DFT results

DFT-HSE06 gives a Si atom (bonded to 1 O at 1.69 Å and 3 Si at 2.35 to 2.45 Å; 1.7 Å from the defect's centre; 2.6 Å into the Si from the interface) at a regular Si-Si bond with added S (charge 0; 1.6 Å into the Si from the interface) in a stack of SiO2/Si(001) (model 2) (remark: one small model of the interface; the passivant doesn't stay bonded at the defect; the named bond stays whole, and another breaks) a Si IAO charge (ground state) of 0.48 e.